[LDA] Pt2NiCu (P-6m2): net spin moment = 0.27 μ_B/atom